- Pb2Ti4O9ClF (Cm): LDA (remark: doubtful) CBM effective mass 1.77 m_e